NaCuZrS3 in Cmcm / HSE / E_f -1.37 eV per atom
CsAgPdBr6 in F-43m / r2SCAN+rVV10 / E_f -0.68 eV per atom
PdI3Cl in Cc / r2SCAN+rVV10 / E_f -0.22 eV per atom
RaNiI6 in R-3m / r2SCAN+rVV10 / E_f -0.77 eV per atom